Simulation summary

Formula  Symmetry  System  Method  Remark  Surface energy [J/m2]
NiIrTiSc(110) surface  No. 216  8.8 Å slab  r²SCAN  -  1.54
orthorhombic VYO3(100) surface  -  5.6 Å slab  PET-OMat-S (machine-learned potential)  -  1.31
SrTiSb2  R-3m  (11-20) surface, 6.2 Å film  GGA-PBEsol  -  0.78
Pt3Pd2  I4/mmm  (110) surface, 5.8 Å film  N12  doubtful: it includes the strain energy of another functional's geometry  1.92
Al3Ga2Zn2(100) surface  No. 12  11.4 Å slab  MACE-MPA-0 (machine-learned potential)  -  0.69
Hf3ScC2S2(11-20) surface  No. 156  8.4 Å slab  HSEsol  doubtful: it includes the strain energy of another functional's geometry  2.56
SnCu2Sc2(110) surface  No. 65  3.9 Å slab  HSE  doubtful: it includes the strain energy of another functional's geometry  1.44
AgAuTa(110) surface  No. 129  6.0 Å slab  HSE  doubtful: it includes the strain energy of another functional's geometry  1.64
GaBP2  P3m1  (11-20) surface, 8.7 Å film  MS0  doubtful: it includes the strain energy of another functional's geometry  0.43
Zr6B2CS3(100) surface  No. 12  7.5 Å slab  r²SCAN  -  1.27
ZrNb2C3  Immm  (010) surface, 6.8 Å film  optB88-vdW  doubtful: it includes the strain energy of another functional's geometry  1.74
MoRh2  Pnma  (001) surface, 4.1 Å film  BEEF-vdW  doubtful: it includes the strain energy of another functional's geometry  2.70
Al2InSb3(100) surface  No. 5  6.7 Å slab  r²SCAN  -  0.59
ordered Sr0.5Ca1.5Zn(110) surface  No. 99  10.5 Å slab  HSE  doubtful: it includes the strain energy of another functional's geometry  0.52
BiIn2Te(001) surface  No. 63  12.4 Å slab  SG4  doubtful: it includes the strain energy of another functional's geometry  0.24
Sc5Sb4Te(001) surface  No. 87  5.8 Å slab  HSE  doubtful: it includes the strain energy of another functional's geometry  0.52
CoLaSrH6(110) surface  No. 216  10.3 Å slab  DFT-LDA  doubtful: it includes the strain energy of another functional's geometry  0.97
ordered In0.25Ga0.25Al0.5P(100) surface  No. 121  8.4 Å slab  HSE  -  1.18
In5Sn  R32  (10-10) surface, 6.6 Å film  SevenNet-l3i5 (machine-learned potential)  -  0.26
SnPbSSe(11-20) surface  No. 160  6.3 Å slab  MACE-MPA-0 (machine-learned potential)  doubtful: the cells may differ in a second way, such as a distortion that only some of them made, so their differences needn't come from the stated change  0.35
W2Mo8Cr  C2/m  (100) surface, 22.9 Å film  r²SCAN  -  3.71
Au3TiMg2(110) surface  No. 123  8.9 Å slab  MS-PBEl  doubtful: it includes the strain energy of another functional's geometry  1.09
ordered Cd0.6Hg0.4S0.4Te0.6(11-20) surface  No. 160  4.4 Å slab  vdW-DF2  doubtful: it includes the strain energy of another functional's geometry  0.25
Ag5Pt(110) surface  No. 123  8.0 Å slab  GGA-PBEsol  -  1.28